DFT results

We ran HSE06 hybrid DFT on CsVF3 [P63/mmc] and found that its maximum magnetic moment on an individual atom is 2.22 μB, its saturation magnetization is 0.00 T and its magnetic energy difference ΔE = E_other − EFM (lowest-energy other order) is -116 meV per magnetic atom.
When Zn3In2O4 [R3m] is calculated with r2SCAN meta-GGA, the formation energy from the elements is -1.42 eV atom⁻¹.
When PtSi2P4 [P2/m] is calculated with r2SCAN+rVV10, the formation energy from the elements is -0.40 eV atom⁻¹.
When Mo3CrRh11Pt [Amm2] is calculated with r2SCAN meta-GGA, the calculated energy band gap is 0.00 eV.
When ScIn5O4 [P2/m] is calculated with r2SCAN meta-GGA, the theoretical density is 6.44 g/cm³, the signed distance to the hull of all other phases (positive above) is 65 meV per atom, the atomization energy per atom is 4.41 eV atom⁻¹ and the N(EF) is 0.16 per eV per atom.
We ran r2SCAN+rVV10 on Mg2Cd4Ge3 [Immm] and found that its volume per atom is 22.2 A^3/atom.
When TaReOsAl [F-43m] is calculated with r2SCAN meta-GGA, the volume per atom is 15.1 A^3/atom.
We ran r2SCAN+U on Ti3O5 [Cmc21] and found that its magnetic energy difference ΔE = E_other − EFM (lowest-energy other order) is -10 meV per magnetic atom.
We ran r2SCAN meta-GGA on In2Al3N5 [P63mc] and found that its theoretical density is 5.10 g/cm³ and its atomization energy per atom is 4.84 eV atom⁻¹.
We ran HSE06+D3 on Sb2SiSe5 [C2/m] and found that its net spin moment is 0.00 μB per atom.
When BeMo2O4 [Ima2] is calculated with r2SCAN+U, the bulk modulus B0 is 183 GPa.
We ran r2SCAN meta-GGA on NaScMoO5 [Pna21] (no spin) and found that its volume per atom is 14.1 A^3/atom.
When a (1 1 0)-oriented surface of Sr2HfS4 [I-42d] is calculated with r2SCAN+rVV10, the valence band maximum below the vacuum level is 4.98 eV.
When a (1 1 0)-oriented surface of Y6Ni2Ag [Immm] (spin polarisation off) is calculated with r2SCAN meta-GGA, the surface energy is 1.00 J/m².
We ran r2SCAN meta-GGA on a (1 1 2)-oriented surface of ScTi4Co3Pd12 [P4mm] and found that its surface energy is 2.06 J/m².
We ran r2SCAN meta-GGA on K5Ti2F13 [Cm] and found that its modulus of rigidity (G) is 8 GPa and its E is 21 GPa.